Calculated properties

Calculations on the aqueous reaction H3PO4 + Y(OH)2(OHf(OH)3)(H2O) → P(O)(OH)2(OHf(OH)3) + Y(OH)3(H2O) (undissociated molecules at 1 mol/L in pure water, no explicit solvent) with LC-ωPBE-D3(BJ)/SMD//B3LYP-D4 (remark: checked against only a few measurements) yield a Gibbs free energy change for the reaction at 25 °C of -17.8 kJ mol⁻¹. With ωB97M-V/C-PCM//B3LYP-D4, we obtain for the aqueous reaction HOOCCOOH + Ti(OH)3(OTi(OH)3) → Ti(OH)3(OC(O)(C(O)(OH))) + Ti(OH)4 (1 M in pure H2O, no dissociation, no explicit solvent waters) (remark: checked against only a few measurements) a Gibbs free energy change for the reaction at 25 °C of 9.7 kJ mol⁻¹.